First-principles data

cuprous selenide in P4_32_12 by r2SCAN (remark: without LO-TO splitting) => highest-frequency Γ mode without LO–TO splitting 240 cm⁻¹